When WAsI (P-6m2) (at 4 GPa) is calculated with SCAN, the density of states at the Fermi level is 0.714 states/eV per atom.